Simulation summary

Solute Cd atoms in N1 V1 (space group P-6m2) (chemical-potential range limited by precipitation of the pure elements or by vacancies forming spontaneously, without other compounds as competing phases) was studied in RPBE on r²SCAN geometries (remark: the same calculation in r2SCAN missed its lab check; a structure wasn't relaxed in its final electronic state; this route is in doubt), where its activation energy for V-vacancy-mediated diffusion at equilibrium under V-rich conditions, referenced to the most stable site equals 5.93 eV, its equilibrium E<sub>a</sub> for N-vacancy-assisted diffusion from the ground-state site, V-rich equals 6.54 eV, its equilibrium E<sub>a</sub> for V-vacancy-assisted diffusion from the ground-state site, N-rich equals 3.98 eV and its activation energy for N-vacancy-mediated diffusion at equilibrium under N-rich conditions, referenced to the most stable site equals 12.38 eV.